Computed values

crystal	case	functional	remark	segregation energy at the most stable site, relative to a substitutional site in bulk RuAl (negative = favorable segregation) [eV]
Al-site Sn at the [1-10] symmetric tilt Σ3 (111) grain boundary in CsCl-type RuAl	Γ = 1/0.62 atoms/nm²	DFT-r2SCAN	not checked against measurements	-0.29